Simulation summary

- lutetium [P63/mmc, No. 194], -0.75% uniaxial strain along [11-20]: PBEsol electronic density of states near the Fermi level (within about 0.2 eV) 1.646 states/eV per atom, ⟨vF⟩ 3.017 10⁵ m/s, elastic strain energy 0.454 meV/atom, uniaxial stress σ (positive in tension) -0.670 GPa
- CsHg intermetallic [Pm-3m, No. 221]: HISS+SOC electronic density of states near the Fermi level (within about 0.2 eV) 1.040 states/eV per atom, ⟨vF⟩ 4.581 10⁵ m/s
- Zr6CrAs2 (zirconium chromium arsenide) [P-62m, No. 189], at 5 GPa: LDA electronic density of states near the Fermi level (within about 0.2 eV) 0.830 states/eV per atom
- Nb2In intermetallic [I4/mmm, No. 139]: HISS electronic density of states near the Fermi level (within about 0.2 eV) 0.463 states/eV per atom, ⟨vF⟩ 5.438 10⁵ m/s
- NiZrGeAs [P4/nmm], at 8 GPa: LDA (remark: doubtful: the average over energy may be far from the value at the Fermi level itself, and can even change the other way) electronic density of states near the Fermi level (within about 0.2 eV) 0.774 states/eV per atom
- La2Pd4Al3Si (lanthanum palladium aluminum silicide) [P-4m2, No. 115], +0.8% biaxial strain in the (100) plane: r2SCAN (remark: doubtful) electronic density of states near the Fermi level (within about 0.2 eV) 0.582 states/eV per atom
- tin ditelluride [P63mc, No. 186], -1.5% uniaxial strain along [0001]: r2SCAN+rVV10 electronic density of states near the Fermi level (within about 0.2 eV) 0.342 states/eV per atom
- PbZn2SnTe4 [Pmmm]: PBEsol (remark: doubtful: the average over energy may be far from the value at the Fermi level itself, and can even change the other way) electronic density of states near the Fermi level (within about 0.2 eV) 0.276 states/eV per atom
- Ba2TcS4 (barium technetium sulfide) [I4/mmm, No. 139]: PBEsol electronic density of states near the Fermi level (within about 0.2 eV) 0.469 states/eV per atom
- RbCuGaF6 (rubidium copper gallium fluoride) [P312, No. 149]: rSCAN (remark: doubtful: the average over energy may be far from the value at the Fermi level itself, and can even change the other way) electronic density of states near the Fermi level (within about 0.2 eV) 0.595 states/eV per atom
- LaTiAl2O6 [P4/mmm]: r2SCAN+SOC electronic density of states near the Fermi level (within about 0.2 eV) 0.132 states/eV per atom, maximum local spin moment 1.030 Bohr magnetons, maximum absolute site-resolved orbital moment m_orb 0.020 Bohr magnetons
- Pd2Au2Al intermetallic [I4/mmm, No. 139]: SCAN+rVV10 electronic density of states near the Fermi level (within about 0.2 eV) 0.275 states/eV per atom
- Co2Pd2Ni3 intermetallic [Cm, No. 8], +1.5% shear strain between [010] and [100]: r2SCAN electronic density of states near the Fermi level (within about 0.2 eV) 0.885 states/eV per atom, spin polarisation near the Fermi level -72.41 %, maximum local spin moment 2.072 Bohr magnetons
- Ta5VCr2 [I4/mmm], +4.5% biaxial strain in the (110) plane: r2SCAN electronic density of states near the Fermi level (within about 0.2 eV) 1.154 states/eV per atom, elastic strain energy 50.87 meV/atom, mean in-plane stress (negative in compression) 12.03 GPa
- W2B3 (tungsten boride) [Imm2, No. 44], -0.5% biaxial strain in the (100) plane: PBEsol electronic density of states near the Fermi level (within about 0.2 eV) 0.258 states/eV per atom, elastic strain energy 1.098 meV/atom, mean in-plane stress (negative in compression) -3.549 GPa
- orthorhombic strontium molybdate(IV), +4.5% shear strain between [100] and [001]: HSE06 (remark: doubtful) electronic density of states near the Fermi level (within about 0.2 eV) 0.333 states/eV per atom
- Cr2Ir [Fd-3m], +0.5% biaxial strain in the (001) plane: TM electronic density of states near the Fermi level (within about 0.2 eV) 0.740 states/eV per atom, elastic strain energy 0.965 meV/atom, mean in-plane stress (negative in compression) 2.559 GPa
- GeSb3 [R-3m, No. 166], on the lattice of SnSb3: HSE06 electronic density of states near the Fermi level (within about 0.2 eV) 0.328 states/eV per atom
- hcp Al [P63/mmc], +3.6% shear strain between [0001] and [11-20]: WC electronic density of states near the Fermi level (within about 0.2 eV) 0.414 states/eV per atom, ⟨vF⟩ 14.46 10⁵ m/s
- Ba2Pt2Pd2P3 (barium platinum palladium phosphide) [I-4m2, No. 119], on the lattice of Ca2Pt2Pd2P3: PBEsol electronic density of states near the Fermi level (within about 0.2 eV) 0.505 states/eV per atom
- CoPd5Si3 (cobalt palladium silicide) [I-4m2, No. 119]: HSE06 electronic density of states near the Fermi level (within about 0.2 eV) 0.207 states/eV per atom
- RuAl5 [P-3m1]: WC electronic density of states near the Fermi level (within about 0.2 eV) 0.462 states/eV per atom
- ZnInPO [Pmc21, No. 26]: r2SCAN electronic density of states near the Fermi level (within about 0.2 eV) 0.048 states/eV per atom
- CaNiCoC2 (calcium nickel cobalt carbide) [I-4m2, No. 119]: LDA electronic density of states near the Fermi level (within about 0.2 eV) 0.671 states/eV per atom